- surface decomposition of SiBrCl2* to SiBrCl* + Cl* on the Si termination of Mo5Si3(110): rev-vdW-DF2 (remark: this method missed its lab check) E_a from the adsorbed reactant 0.31 eV
- F–Si bond scission of SiF* to F* + Si* over Pt(111): optB88-vdW//rev-vdW-DF2 (remark: the same calculation in rev-vdW-DF2 missed its lab check; the saddle has no imaginary mode on a rigid slab; the top lies below the separated reactants or products) E_a from the adsorbed reactant 2.37 eV